Simulation summary

Q: What does r2SCAN+U give for CoZn$_{2}$PoO$_{6}$ (space group C2/c, monoclinic)?
A: The net spin moment is 0.3 μ_B/atom.

Q: What does DFT (r2SCAN) give for Ga$_{5}$Ni (space group I4/mcm, tetragonal)?
A: The average net Bader charge per Ni atom is -0.52 e and the average net Bader charge per Ga atom is 0.10 e.

Task: estimate the DFT (r2SCAN) result for BiLa$_{2}$CaO$_{6}$ (space group R3, rhombohedral).
Answer: bulk modulus 96 GPa

Task: estimate the DFT (r2SCAN) result for Ni$_{2}$MoSi$_{3}$ (space group Pmc2$_{1}$, orthorhombic).
Answer: Fermi-level DOS projected onto Mo 4d orbitals (per eV per Mo atom) 0.42, Fermi-level DOS projected onto Ni 3d orbitals (per eV per Ni atom) 0.20 and Fermi-level DOS projected onto Si 3p orbitals (per eV per Si atom) 0.10

Task: estimate the r2SCAN+rVV10 result for TlCeP2S7 (space group P21/c).
Answer: m(Ce) 0.98 μB

Q: What does DFT (r2SCAN) give for A-type Pr$_{2}$O$_{3}$ (space group P$\bar{3}$m1, trigonal)?
A: The praseodymium 5d occupation number per atom is 1.3, the occupied Pr 5d band center relative to the valence band maximum is -1.97 eV, the oxygen 2p occupation number per atom is 4.9 and the occupied O 2p band center relative to the valence band maximum is -1.33 eV.

Q: What does hybrid DFT (HSE06) give for SrU2S5 (space group P21/c)?
A: The theoretical energy band gap is 1.7 eV.

Task: estimate the DFT (r2SCAN) result for Co$_{4}$Ca$_{3}$Ge$_{4}$ (space group I$\bar{4}$3m, cubic).
Answer: Fermi-level DOS projected onto Ca 3d orbitals (per eV per Ca atom) 0.30, Fermi-level DOS projected onto Co 3d orbitals (per eV per Co atom) 0.71, Fermi-level DOS projected onto Ge 4s orbitals (per eV per Ge atom) 0.023 and Fermi-level DOS projected onto Ge 4p orbitals (per eV per Ge atom) 0.36

Task: estimate the DFT (r2SCAN) result for Mo$_{2}$PuRbO$_{8}$ (space group P$\bar{3}$m1, trigonal).
Answer: conduction-band effective mass 5.80 m0

Task: estimate the DFT (r2SCAN) result for CoU$_{6}$ (space group I4/mcm, tetragonal).
Answer: Fermi-level DOS projected onto U 6d orbitals (per eV per U atom) 0.30, Fermi-level DOS projected onto U 5f orbitals (per eV per U atom) 1.43 and Fermi-level DOS projected onto Co 3d orbitals (per eV per Co atom) 0.55

Q: What does hybrid DFT (HSE06) give for SnTl$_{2}$SeS (space group P2$_{1}$/m, monoclinic)?
A: The theoretical energy band gap is 0.7 eV.

Task: estimate the DFT (r2SCAN) result for HfInS$_{2}$ (space group R3m, rhombohedral).
Answer: real permittivity ε′ at 633 nm 1.1 and imaginary part of the relative permittivity at 633 nm 1.5

Task: estimate the DFT (r2SCAN) result for Hf2ZrNiPt2Al3 (space group Amm2).
Answer: unscreened plasma energy of the conduction electrons 3.28 eV, lowest unscreened intraband plasma energy over electric-field directions 0.82 eV, lowest plasmon frequency 16.77 eV, solar energy absorption of an opaque layer 43 %, visible light transmittance of a 10 nm film 19 % and hyperbolic window width 0.43 eV

Task: estimate the DFT (r2SCAN) result for Mn$_{2}$NbHf (space group I4/mmm, tetragonal).
Answer: density of states at the Fermi level with spin-orbit coupling 0.50 per eV per atom and SOC-corrected cohesive energy 4.73 eV atom⁻¹

Q: What does r2SCAN+rVV10 give for Fr$_{2}$Cl$_{13}$ (space group P$\bar{1}$, triclinic)?
A: The theoretical energy band gap is 0.0 eV.

Q: What does DFT (r2SCAN) give for BaYGe4N7 (space group P63mc)?
A: The hull distance is 0.0 meV per atom, the cohesive energy per atom is 4.96 eV atom⁻¹ and the theoretical density is 5.80 g/cm^3.